Simulation summary

HSE06 ΔSCF on r2SCAN geometries run on non-crystalline In–Ga–Zn oxide with [In]:[Ga]:[Zn] = 2:1:1, metal atom (of those within 4 Å) whose 1s level changes most at an O vacancy (charge +2) (remark: not checked against measurements; a learned potential made the glass; some sites include a lasting rearrangement of the glass) finished: 1-standard-deviation spread of the Ga 2p XPS chemical shift over the 4 sites at which that atom is gallium = 0.54 eV, 1-standard-deviation spread of the In 3d XPS chemical shift over the 13 sites at which that atom is indium = 0.44 eV
LAK ΔSCF on r2SCAN geometries run on amorphous InGaZnO4 (cooled at 3 K/ps), metal with a share of the trapped electrons at interstitial H (charge -1; with two electrons trapped on metals) (remark: not checked against measurements; a learned potential made the glass; some sites may ionize in a larger cell; most sites include a lasting rearrangement of the glass; most sites are probably less stable than at charge +1) finished: 1-standard-deviation spread of the Ga 2p XPS chemical shift over the 10 sites at which that atom is gallium = 0.31 eV, 1-standard-deviation spread of the Zn 2p XPS chemical shift over the 5 sites at which that atom is zinc = 0.13 eV